Calculated properties

| compound | symmetry | system | method | DFT-MD volume of the crystalline solid at 800 K [A^3/atom] |
|---|---|---|---|---|
| orthorhombic Ba20CsO20 | No. 69 | temperature: 800, phases: crystal | r2SCAN+rVV10 | 27.22 |